DFT results

r²SCAN+U fit to orders, Monte Carlo run on MoCaF6 (#225), transition: Néel finished: antiferromagnetic ordering temperature T_N by total-energy mapping = 3 K
r²SCAN run on SrPa2O6 (Immm) finished: E_f = -3.83 eV/atom
r²SCAN run on Os5NiNb2 (#139) finished: E_f = -0.10 eV/atom
PBE run on ScBC (#194) finished: ρ_calc = 4.19 g cm⁻³, formation energy with respect to competing phases = -2 meV/atom, cohesive energy (E_coh) = 6.68 eV/atom, Fermi-level density of states = 0.12 per eV per atom